r²SCAN+U gives V3CuO8 (space group P-1, no. 2) a stabilisation energy of spiral magnetic order with respect to the lowest-energy collinear order of 0.0 meV per magnetic atom, a fractional lowering of the spin-twist energy by competing exchange of 5 %, a deviation from collinearity of the nearest mutually rotated spins in the spin spiral of 0.00 ° and a spin rotation per unit length along the spiral propagation direction of 0 ° per nm.
r²SCAN gives GaFe3Ge2 (space group P6/mmm, no. 191) a stabilisation energy of spiral magnetic order with respect to the lowest-energy collinear order of 0.0 meV per magnetic atom, a spin rotation per unit length along the spiral propagation direction of 0 ° per nm, a deviation from collinearity of the nearest mutually rotated spins in the spin spiral of 0.00 ° and a fractional lowering of the spin-twist energy by competing exchange of 20 %.
r²SCAN+U predicts that orthoferrite TbFeO3 has a stabilisation energy of spiral magnetic order with respect to the lowest-energy collinear order of 0.0 meV per magnetic atom, a fractional lowering of the spin-twist energy by competing exchange of 15 %, a deviation from collinearity of the nearest mutually rotated spins in the spin spiral of 0.00 ° and a spin rotation per unit length along the spiral propagation direction of 0 ° per nm.
r²SCAN+U gives GdCu3Fe4O12 (space group Im-3) a stabilisation energy of spiral magnetic order with respect to the lowest-energy collinear order of 0.0 meV per magnetic atom, a fractional lowering of the spin-twist energy by competing exchange of 10 %, a deviation from collinearity of the nearest mutually rotated spins in the spin spiral of 0.00 ° and a spin rotation per unit length along the spiral propagation direction of 0 ° per nm.
r²SCAN+U gives Mn8Ba8O23 (space group Cm, no. 8) a stabilisation energy of spiral magnetic order with respect to the lowest-energy collinear order of 0.2 meV per magnetic atom.
r²SCAN+U gives MnNi3Mg3O8 (space group R-3m, no. 166) a stabilisation energy of spiral magnetic order with respect to the lowest-energy collinear order of 0.0 meV per magnetic atom, a spin rotation per unit length along the spiral propagation direction of 0 ° per nm, a deviation from collinearity of the nearest mutually rotated spins in the spin spiral of 0.00 ° and a fractional lowering of the spin-twist energy by competing exchange of 50 %.
r²SCAN gives Al3Mn (space group I4/mmm, no. 139) a stabilisation energy of spiral magnetic order with respect to the lowest-energy collinear order of 0.0 meV per magnetic atom, a fractional lowering of the spin-twist energy by competing exchange of 60 %, a deviation from collinearity of the nearest mutually rotated spins in the spin spiral of 0.00 ° and a spin rotation per unit length along the spiral propagation direction of 0 ° per nm.
r²SCAN+U predicts that Rb2V3O8 (space group P4bm) has a stabilisation energy of spiral magnetic order with respect to the lowest-energy collinear order of 0.0 meV per magnetic atom, a fractional lowering of the spin-twist energy by competing exchange of 100 %, a deviation from collinearity of the nearest mutually rotated spins in the spin spiral of 0.00 ° and a spin rotation per unit length along the spiral propagation direction of 0 ° per nm.
r²SCAN+U gives MoTaCa2O6 (space group P2_1/m, no. 11) a stabilisation energy of spiral magnetic order with respect to the lowest-energy collinear order of 0.0 meV per magnetic atom, a fractional lowering of the spin-twist energy by competing exchange of 5 %, a deviation from collinearity of the nearest mutually rotated spins in the spin spiral of 0.00 ° and a spin rotation per unit length along the spiral propagation direction of 0 ° per nm.